r2SCAN+rVV10 gives the clean AlN(10-10) surface with an adsorbed Co_6 cluster (most stable isomer not lying flat on the surface) a shortest intracluster Co–Co distance of 2.27 Å, a closest contact with a surface N atom of 1.89 Å, a total Bader charge of the cluster of -0.02 e, a cluster-projected net spin moment, Hirshfeld scheme of 12.2 μ_B and an adhesion energy of the cluster to the support, without cluster relaxation energy (positive = attractive) of 9.54 eV.